Simulation summary

compound  space group  case  theory  result
F8Pb2W  P-1  -  r2SCAN+U+rVV10  average Pb Bader charge 1.63 e; average W Bader charge 2.75 e; average F Bader charge -0.75 e
B2Fe5SiW2  P4/mbm  -  DFT-r2SCAN  mean atomic volume 10.3 A^3/atom
Ca2CrH6  Fm-3m  -  DFT-r2SCAN  DOS(EF) 0.24 per eV per atom
At2Eu2S  R-3m  -  r2SCAN+rVV10  E_f -1.90 eV atom⁻¹
CLa3O2  P-3m1  -  DFT-r2SCAN  ε2^inter(3 eV) 3.4; ε2^inter(5 eV) 4.6
Sr2RuO4  I41/acd  -  DFT-r2SCAN  net magnetization 0.00 Bohr magnetons per atom
Cs2I6Pa  Fm-3m  -  DFT-HSE06  calculated bandgap 3.16 eV
Tl3V2Cl7  Cmmm  -  r2SCAN+U+rVV10  a-axis hole effective mass 6.8 m₀; hole effective mass along the c axis 7.1 m₀; hole effective mass along b 8.9 m₀
Ba2Fe4CP3  Amm2  -  DFT-r2SCAN  resistivity × MFP, worst axis 120 ×10⁻¹⁶ Ω m²
F6Li2W  P42/mnm  -  r2SCAN+U  E_f -2.96 eV atom⁻¹
O12VY6  R-3  -  DFT-r2SCAN  bare plasma frequency ωpl 0.72 eV; rms electron group velocity at EF 0.72 ×10⁵ m/s; product of electrical resistivity ρ and carrier mean free path λ 74.7 ×10⁻¹⁶ Ω m²; smallest intraband plasma frequency 0.61 eV; maximum Drude plasma frequency 0.76 eV; ρλ product along the best axis 65.1 ×10⁻¹⁶ Ω m²
BFeTa  P-62m  -  DFT-r2SCAN  mean atomic volume 11.0 A^3/atom
Al2CrW  P4mm  -  DFT-r2SCAN  dNN(W–Cr) 2.55 Å; dNN(Cr–Al) 2.62 Å; NN Al–Al separation 2.69 Å
Al8Sc  I4/mmm  -  DFT-r2SCAN  resistivity × MFP, worst axis 11.9 ×10⁻¹⁶ Ω m²
Al3Cu2FeHf2Zr  Amm2  -  DFT-r2SCAN  Hf 5d projected DOS at the Fermi level (states/eV per Hf atom) 1.04; Zr 4d projected DOS at the Fermi level (states/eV per Zr atom) 1.01; Fe 3d projected DOS at the Fermi level (states/eV per Fe atom) 1.15; Cu 3d projected DOS at the Fermi level (states/eV per Cu atom) 0.18; Al 3p projected DOS at the Fermi level (states/eV per Al atom) 0.36
La2Ni5Pt5  Pmmm  -  DFT-r2SCAN  average La Bader charge 1.68 e; average Ni Bader charge 0.05 e; average Pt Bader charge -0.72 e
CuFeO7P2  P1  -  r2SCAN+U  elastic constant C44 69.3 GPa; elastic constant C55 51.1 GPa; elastic constant C66 66.7 GPa; elastic constant C14 -6.9 GPa; elastic constant C15 15.5 GPa; elastic constant C16 18.5 GPa
AlFeMnSi  Pmmm  -  DFT-r2SCAN  bare Drude plasma energy 3.32 eV; lowest of the three principal unscreened plasma energies 3.06 eV; lowest volume plasmon energy Ep 19.16 eV; solar absorptance αs (opaque) 46 %; VLT (10 nm film) 21 %; width of the hyperbolic region 0.00 eV
Ca3O14Ru4Sr3  P1  -  DFT-r2SCAN  G 65.5 GPa; E 173 GPa; transverse contraction ratio 0.32; crystal density 5.55 g/cc; inverse volume compressibility 161 GPa; universal elastic anisotropy index 0.42
NbO3Sr  P4/mbm  -  DFT-r2SCAN  E_f -3.10 eV atom⁻¹
Bi2Cl8Hg3S2  C2/m  -  r2SCAN+rVV10  average Bi Bader charge 1.77 e; average Hg Bader charge 0.71 e; average S Bader charge -0.35 e; average Cl Bader charge -0.62 e
GeSn3  P-4m2  Sn-119 Moessbauer spectrometry  DFT-r2SCAN  average isomer shift relative to CaSnO3 or SnO2 1.97 mm/s
Ca3Mo2O7  Cmc21  -  DFT-r2SCAN  mean-field critical temperature 325 K; paramagnetic Curie–Weiss temperature -420 K; highest magnon speed 34 km s⁻¹; velocity of the slowest spin waves 6.4 km s⁻¹
AgIr2Mg2Zn5  P4/mbm  -  DFT-r2SCAN  average Bader volume of Mg 6.2 Å^3; average Bader volume of Ir 26.2 Å^3; average Bader volume of Ag 19.8 Å^3; average Bader volume of Zn 15.3 Å^3